First-principles data

[r²SCAN+rVV10] nickel ditelluride–1L bismuth telluride interface: unrelaxed work of separation = 0.292 J/m², spacing = 3.39 Å, work function of the contact = 4.66 eV, change of vacuum level on adding the sheet = -0.0764 eV
[r²SCAN+rVV10] cobalt(0001)–1L WSSe (S side down) interface: unrelaxed work of separation = 1.12 J/m², spacing = 2.26 Å, work function of the contact = 5.14 eV, change of vacuum level on adding the sheet = -1.23 eV